First-principles data

* La2Bi12O14(TeO3)4TeSe2 (Fmm2): r2SCAN+rVV10 shear modulus of elasticity 30 GPa, Young's modulus 77 GPa
* TiO(NO3)2 (titanyl nitrate) (P21/m): r2SCAN+rVV10 shear modulus of elasticity 14 GPa, Young's modulus 34 GPa
* ScSnS3 (scandium tin sulfide) (R-3): r2SCAN+rVV10 shear modulus of elasticity 26 GPa, Young's modulus 67 GPa
* Au4Al3 (Im-3m): r²SCAN shear modulus of elasticity 34 GPa, Young's modulus 94 GPa
* Pb6TiO8 (lead titanium oxide) (P21): r²SCAN shear modulus of elasticity 10 GPa, Young's modulus 25 GPa
* GdAu3O6 (gadolinium gold oxide) (P-1): r²SCAN shear modulus of elasticity 47 GPa, Young's modulus 123 GPa
* orthorhombic yttrium orthoferrite: r2SCAN+U shear modulus of elasticity 91 GPa, Young's modulus 236 GPa
* Ca2Y2TeSe3 (R-3m): r²SCAN shear modulus of elasticity 32 GPa, Young's modulus 82 GPa
* intermetallic ZrZn3 (Pm-3m): GGA-PBEsol shear modulus of elasticity 48 GPa, Young's modulus 126 GPa
* Sn3TeSe2 (Pnma): r2SCAN+rVV10 shear modulus of elasticity 17 GPa, Young's modulus 42 GPa
* SbNOF6 (P1): r2SCAN+rVV10 shear modulus of elasticity 10 GPa, Young's modulus 26 GPa
* MgGeWO6 (P42nm): r2SCAN+U shear modulus of elasticity 109 GPa, Young's modulus 278 GPa
* intermetallic CsSnBi (Pnma): r²SCAN shear modulus of elasticity 4 GPa, Young's modulus 11 GPa
* AlTi4N5 (aluminum titanium nitride) (R-3m): DFT-LDA shear modulus of elasticity 209 GPa, Young's modulus 512 GPa
* Zn9Ga4Te11 (Cm): r²SCAN shear modulus of elasticity 25 GPa, Young's modulus 63 GPa
* TiNb2Se (titanium niobium selenide) (P4/nmm): r²SCAN shear modulus of elasticity 37 GPa, Young's modulus 92 GPa
* SrY2H4O2 (I4/mmm): r²SCAN shear modulus of elasticity 45 GPa, Young's modulus 112 GPa
* In3SnO6 (indium tin oxide) (Ia-3): r²SCAN shear modulus of elasticity 57 GPa, Young's modulus 153 GPa
* IrSi (iridium monosilicide) (P213): r²SCAN shear modulus of elasticity 95 GPa, Young's modulus 255 GPa
* Ag3AuGa4Te8 (silver gold gallium telluride) (P1): r2SCAN+rVV10 shear modulus of elasticity 18 GPa, Young's modulus 49 GPa
* PaGe (protactinium germanide) (C2/m): r²SCAN shear modulus of elasticity 44 GPa, Young's modulus 114 GPa
* intermetallic Lu5Zr3Co16 (P-4m2): r²SCAN shear modulus of elasticity 42 GPa, Young's modulus 114 GPa
* BaZrTe3 (barium zirconium telluride) (Pnma): r2SCAN+rVV10 shear modulus of elasticity 24 GPa, Young's modulus 61 GPa
* MgAl2Zr6N9 (magnesium aluminum zirconium nitride) (R3m): r²SCAN shear modulus of elasticity 126 GPa, Young's modulus 319 GPa
* Sn3S4 (tin sulfide) (C2/m): r2SCAN+rVV10 shear modulus of elasticity 21 GPa, Young's modulus 54 GPa
* K2Mn4FeAlO12 (C2/m): r2SCAN+U shear modulus of elasticity 39 GPa, Young's modulus 97 GPa
* Sn7Te2Cl10 (P1): r2SCAN+rVV10 shear modulus of elasticity 9 GPa, Young's modulus 23 GPa
* Hf3TiO8 (hafnium titanium oxide) (P-1): r²SCAN shear modulus of elasticity 88 GPa, Young's modulus 228 GPa
* NaCu2VO4 (Pmn21): r2SCAN+U shear modulus of elasticity 20 GPa, Young's modulus 55 GPa
* fluorite titanium dioxide (Fm-3m): r²SCAN shear modulus of elasticity 97 GPa, Young's modulus 260 GPa; vs observed: TiO2 (tetragonal): shear modulus 113 GPa (293 K, polycrystal average from single-crystal data), Young's modulus 280 GPa
* SrSnF4 (strontium tin fluoride) (P4/nmm): r²SCAN shear modulus of elasticity 11 GPa, Young's modulus 29 GPa
* Co2MnGa2O8 (C2/m): r2SCAN+U shear modulus of elasticity 88 GPa, Young's modulus 220 GPa